DFT results

Formula	Symmetry	Case	Theory	Remark	Result
YMgAu2(110) surface	Fm-3m	YMgAu2-terminated, with YMgAu2 beneath	r²SCAN	-	displacement of surface yttrium atoms away from the middle of the slab 0.08 Å; displacement of surface magnesium atoms away from the middle of the slab -0.09 Å; displacement of surface gold atoms away from the middle of the slab -0.13 Å
zincblende indium phosphide	F-43m	Pt interstitial, in the growth environment that most promotes this defect	r2SCAN+rVV10 with HSE06 band edges	further charges may be stable	formation energy with the Fermi level at midgap 2.79 eV
Pt3Al(100) surface	Pm-3m	terminated by a half-occupied layer of Pt, with PtAl beneath	r²SCAN	-	surface energy per unit area 2.14 J m-2
Hf3GeO8(100) surface	P-43m	terminated by 2 O, with 2 Hf beneath, from the bulk band edges	r²SCAN	-	ionisation energy 8.12 eV
B-gadolinia(100) surface	-	terminated by a half-occupied layer of O, with GdO beneath	r²SCAN	-	local magnetic moment of the topmost Gd atoms 6.80 μ_B
Mg2SnSiP4	I-4	neutral Si vacancy, μ_Si at the Si-rich limit	r²SCAN	ends as P on Si's site beside a vacancy of P	formation energy 2.40 eV
SrHfO3 (strontium hafnate)	Cmcm	(010) face, Sr2O2-terminated, with O beneath, from the bulk band edges	r²SCAN	-	electron affinity χ -0.16 eV
MgCdSi2P4	I-4	Mg vacancy, in the growth environment that most promotes this defect	r2SCAN with HSE06 band edges	-	formation energy at the VBM for charge state -1 3.32 eV; formation energy at the VBM for charge state -2 4.24 eV
MgCdTe2	Pmc2_1	Cd self-interstitial, in the growth environment that most promotes this defect	r2SCAN+rVV10 with HSE06 band edges	further charges may be stable	formation energy with the Fermi level at midgap 1.38 eV
Ba3V2O3S4	P6_3	-	r²SCAN	-	formation enthalpy -2.42 eV per atom
WC-type niobium nitride	-	gallium dissolved at low concentration	r²SCAN	it replaces Nb	dissolution enthalpy under solute-saturated conditions 3.04 eV; misfit volume ΔV -0.4 Å³ per solute atom
Sr2InTaO6	I4/m	Ti on Ta's site	r2SCAN with HSE06 band edges	further charges may be stable; The perfect crystal gains by a distortion that a defect or a carrier set off in another calculation, so it is probably unstable at 0 K, and these numbers are for the undistorted form	PL FWHM (300 K, electron capture, initial charge 0) 0.63 eV
BeSnAsP	I2_12_12_1	As vacancy	r2SCAN with HSE06 band edges	-	luminescence band width at 300 K for capture of a hole by the defect with charge -1 0.24 eV
PdSO4	C2/c	Cl on O's site, site 8f at 0.01 0.22 0.09, in the growth that favours it most	r2SCAN with HSE06 band edges	-	formation energy at the VBM for charge state +1 0.70 eV; formation energy at the VBM for charge state 0 2.29 eV; formation energy at the VBM for charge state -1 4.39 eV
C9H4MnN2O4	P21/c	(001) surface, ending in H (out of CH2) over N (out of NH), C, H (out of NH), C, N, CH (out of CH2) and C	r2SCAN+rVV10	-	displacement of surface hydrogen atoms away from the middle of the slab 0.20 Å
Bi2ZnF12	P-1	(001) surface, ending in F over F and F, from the bulk band edges	r2SCAN+rVV10	-	ionisation energy 10.87 eV